Mg₂SeS in P-4m2
functional: MS1
mixing energy relative to MgSe and MgS in the F-43m structure: 8.557 meV atom⁻¹